DFT results

* Ca4LaSe5 (space group I4/mmm): r²SCAN+rVV10 absorption cross section per particle volume (C_abs/V) for a small sphere immersed in water, 400 to 700 nm 2.4 μm²/μm³, absorption cross section per particle volume (C_abs/V) for a small sphere immersed in water, 700 to 1350 nm 14 μm²/μm³
* IrPt4 (space group I4/m): r²SCAN absorption cross section per particle volume (C_abs/V) for a small sphere immersed in water, 400 to 700 nm 8.8 μm²/μm³, absorption cross section per particle volume (C_abs/V) for a small sphere immersed in water, 700 to 1350 nm 1.6 μm²/μm³